Simulation summary

Q: What does DFT (PBEsol) give for a neutral Al self-interstitial in LiHg$_2$AlSe$_4$ (I$\bar{4}$, #82) (relative to the pure elements, supercell of 40 atoms)?
A: The energy of formation is 1.42 eV.

Q: What does hybrid DFT (HSE06) give for a (010) slab of Ca$_2$AlSi (Amm2, #38) (19.9 Å slab)?
A: The electronic density of states near the Fermi level (within about 0.2 eV) is 0.270 states/eV per atom.

Task: estimate the HSE03 result for a (010) slab of Fr$_2$Na$_3$I$_5$ (C2/m, #12) (7.4 Å slab) (remark: doubtful: it includes the strain energy of another functional's geometry).
Answer: γ$_{surf}$ 0.16 J/m2

Task: estimate the DFT (r2SCAN) result for Ta$_2$Cr (I4/mmm, #139).
Answer: cell parameter a 3.123 Å, unit cell dimension c 9.728 Å, mass per unit volume 14.48 g/cc, average nearest-neighbour interatomic distance 2.670 Å and minimum interatomic distance 2.670 Å

Q: What does hybrid DFT (HSE06) give for a (101) slab of Rb$_2$TeBr$_4$I$_2$ (I4/m, #87) (19.1 Å slab)?
A: The γ$_{surf}$ is 0.04 J/m2.

Q: What does hybrid DFT (HSE06) give for a (001) slab of V$_2$MoO$_6$ (P4$_2$/mnm, #136) (8.2 Å slab)?
A: The calculated VBM–CBM gap is 0.00 eV.

Q: What does MACE-MPA-0 (machine-learned potential) give for CsCrSe$_2$ (R$\bar{3}$m, #166)?
A: The average volume per atom is 26.8 Å3/atom.

Q: What does MACE-MPA-0 (machine-learned potential) give for a neutral Rh-on-Mn antisite defect in MgMn$_2$Rh$_3$ (P4/mmm, #123) (relative to the pure elements, supercell of 24 atoms)?
A: The energy of formation is 1.24 eV.

Q: What does PET-OMat-S (machine-learned potential) give for Ru$_4$AuAl$_5$ (P4/mmm, #123)?
A: The bulk modulus K is 175 GPa.

Task: estimate the DFT (r2SCAN) result for Cu2SiSe3 (Imm2).
Answer: formation energy from the elements -0.35 eV atom⁻¹

Task: estimate the r2SCAN+rVV10 result for a (010) slab of BaAgBiTe$_3$ (P2$_1$/m, #11) (9.0 Å slab).
Answer: E$_{vac}$ − E$_{CBM}$ 3.54 eV

Q: What does rev-vdW-DF2 give for a Hf dopant on a Ta site in TaIrSi (Pnma, #62) (with 25% hafnium)?
A: The electronic density of states near the Fermi level (within about 0.4 eV) is 0.397 states/eV per atom.

Task: estimate the PET-OMat-S (machine-learned potential) result for Pd5CuGa6 (Cmmm).
Answer: bulk modulus K 122 GPa

Q: What does DFT (PBEsol) give for a neutral H interstitial in Hf$_6$CN (P$\bar{3}$1c, #163) (32-site supercell)?
A: The electronic density of states near the Fermi level (within about 0.4 eV) is 0.690 states/eV per atom.

Task: estimate the DFT (PBEsol) result for ordered Ba$_{0.5}$Ca$_{0.5}$Au (Fm$\bar{3}$m, #225).
Answer: second-order elastic constant C$_{44}$ 8.38 GPa, ν$_H$ 0.384, polycrystalline longitudinal sound velocity 2.614 km/s, isotropic aggregate V$_S$ 1.133 km/s and Debye temperature Θ$_D$ from the average sound velocity 127.3 K

Task: estimate the PET-OMat-S+D3(BJ) (machine-learned potential) result for HgGaTeI (P3m1, #156).
Answer: lowest optical phonon frequency at Γ (imaginary shown as negative) 23.55 1/cm

Q: What does PET-MAD-S 1.6 (machine-learned potential) give for TiAgZnIn (P4mm)?
A: The lowest optical phonon frequency at Γ (imaginary shown as negative) is 76.58 1/cm.

Q: What does DFT (PBEsol) give for a (100) slab of Ba$_7$GaBi$_2$O$_2$ (I4/mmm, #139) (7.9 Å slab)?
A: The electronic density of states near the Fermi level (within about 0.2 eV) is 0.769 states/eV per atom.

Task: estimate the r2SCAN+rVV10 result for a Fe dopant on an Al site in Ca$_3$AlO (Pm$\bar{3}$m, #221) (with 25% iron).
Answer: electronic density of states near the Fermi level (within about 0.4 eV) 0.469 states/eV per atom, spin polarisation near the Fermi level 2.48 %, total magnetic moment per cell 5.706 Bohr magnetons and highest spin moment of any atom 3.596 Bohr magnetons

Q: What does DFT (PBEsol) give for Cu substituting for Mg in chalcopyrite MgSiP2 (I-42d) (1 in 16) (remark: doubtful: the moment doesn't fit the electron count, so bands are partly filled on this k-mesh)?
A: The calculated largest E$_g$ near the Fermi energy is 0.876 eV and the calculated energy of the lowest unoccupied state relative to the highest occupied state is 0.000 eV.
Experiment gives undoped MgSiP2 (chalcopyrite, I-42d) a band gap of 2.03 eV.

Task: estimate the DFT (r2SCAN) result for an As dopant on a Si site (6-fold site) in Hf$_2$Ni$_{12}$Si$_7$ (P$\bar{3}$, #147) (1 out of 14).
Answer: cell parameter a 9.158 Å, unit cell dimension c 3.526 Å, average of the 6 shortest interatomic distances from the doping site 2.304 Å and relative change in mean atomic volume 0.620 %

Q: What does DFT (PBEsol) give for a Cr dopant on a Mn site in a sheet of VMn$_3$Te$_8$ (1 out of 9)?
A: The ΔE$_{sub}$ is 0.08 eV.

Task: estimate the DFT (LDA) result for an Ir dopant on a Zn site in stannite Cu$_2$ZnSiTe$_4$ (I$\bar{4}$2m, #121) (1 out of 4) (remark: doubtful: it includes the strain energy of another functional's geometry).
Answer: ΔE$_{sub}$ 2.28 eV

Q: What does hybrid DFT (HSE06) give for a (10$\bar{1}$0) slab of Rh$_2$Pd$_7$ (P$\bar{3}$1m, #162) (16.3 Å slab)?
A: The electronic density of states near the Fermi level (within about 0.2 eV) is 1.099 states/eV per atom.